DFT results

Calculations on ordered Mg₀.₇₅Hg₀.₂₅O (Pmmm) with GGA-PBEsol (remark: without LO-TO splitting) yield an ω_max(Γ) of 561 cm-1. Calculations on Au₂Cl₆CsRh (R3̄) with MACE-MPA-0 (machine-learned potential) (remark: without LO-TO splitting) yield an ω_max(Γ) of 290 cm-1. With PET-MAD-S 1.6 (machine-learned potential), we obtain for LaPdSn (P6₃/mmc) (remark: doubtful: it relaxed to a cell whose proportions differ from the given one's by over 8%; without LO-TO splitting) an ω_max(Γ) of 173 cm-1. With rVV10, we obtain for SSe₅Sn₃ (R3) (under +2.4% shear between [11̄00] and [112̄0]) (remark: without LO-TO splitting) an ω_max(Γ) of 261 cm-1. Calculations on Mn2AlSi (P4/mmm) with HSE (remark: doubtful: the cells may be in different spin or electronic states, so their differences needn't come from the stated change; without LO-TO splitting) yield an ω_max(Γ) of 410 cm-1. With r²SCAN, we obtain for AuV (P2₁/m) (remark: without LO-TO splitting) an ω_max(Γ) of 275 cm-1. Calculations on AlAsGa₂Sb₂ (I4̄m2) with r²SCAN (remark: without LO-TO splitting) yield an ω_max(Γ) of 264 cm-1. With r2SCAN+D3(BJ), we obtain for MgO₃Sn (P2₁/m) (-1.5% equibiaxial strain in (001)) (remark: without LO-TO splitting) an ω_max(Γ) of 781 cm-1.